Compound  Symmetry  Case  Theory  Remark  Result
CaS₂O₇  P1̄  -  AM05  doubtful: it includes the strain energy of another functional's geometry  formation energy from the elements -1.74 eV per atom
Mn₂Fe₃Al₄  P3̄m1  -  LDA  -  formation energy from the elements -0.25 eV per atom
Co₄InNi  P6̄m2  -  r2SCAN+rVV10  -  DOS near EF (about ±0.2 eV) 0.564 states/eV per atom; near-EF spin polarization -51.66 %; G_Hill 82.61 GPa; VRH-averaged elastic modulus E 213.1 GPa; elastic stiffness coefficient c11 279.0 GPa; elastic stiffness coefficient c12 129.4 GPa
Nb₆GeSb  Pm3̄  -  optB88-vdW  doubtful: it includes the strain energy of another functional's geometry  formation energy from the elements -0.16 eV per atom
Sc3CoGa3Ge2  P-62m  +0.75% uniaxial strain along [1-100]  PBEsol  -  cell volume per atom 16.4 Å3/atom
VS₂H  R3m  -  B1WC  -  computed minimum direct energy gap 3.074 eV
CoNi₂Sn₈  P1̄  -  PBEsol  -  cell volume per atom 21.3 Å3/atom
NiCu₃  Pmm2  -  OFR2  -  spectral reflectance at 589 nm 65.01 %; RI at 589 nm 2.198; 589 nm extinction coefficient 3.860; RI at 193 nm 1.076; 193 nm extinction coefficient 1.684